Calculated properties

| compound | case | method | remark | result |
|---|---|---|---|---|
| H-covered Si(001)-(2×1) with unrebonded SB step edges, apart from the reacting sites | reaction SiH2Cl2(g) → SiH2Cl* + Cl* (dissociative adsorption) at two neighbouring atoms of a step's edge (bare Si and bare Si), slab model with a 4.73 nm² lateral cell | rev-vdW-DF2//r2SCAN+rVV10 | not checked against measurements | precursor-state adsorption energy before reaction (negative = bound) -0.35 eV; ΔE_rxn from the separated reactants to the product -2.33 eV |
| amorphous SiO2 with 4.1 OH per nm² | reaction O-H* + SiH3(NMe2) → O-SiH3* + HNMe2 (first ligand exchange), 1.45 nm² cell | rev-vdW-DF2//r2SCAN+rVV10 | not checked against measurements; one patch of a glass that a learned potential made | precursor-state adsorption energy before reaction (negative = bound) -0.82 eV; reaction energy from separated reactants to separated products -0.53 eV; reaction energy at the most stable site found, from separated reactants to separated products -0.69 eV; reaction energy from separated reactants to adsorbed products, before desorption -1.13 eV; energy cost of desorbing the gaseous product from the surface 0.60 eV |